Computed values

Formula  Space group  System  Theory  Remark  Surface formation energy [J/m²]
CoNi2V3(110) surface  P4/mmm, No. 123  slab thickness = 3.5 Å  PET-OMat-S (machine-learned potential)  -  2.66
As2LaPd7(100) surface  I4/mmm, No. 139  slab thickness = 8.3 Å  HISS  doubtful: it includes the strain energy of another functional's geometry  1.03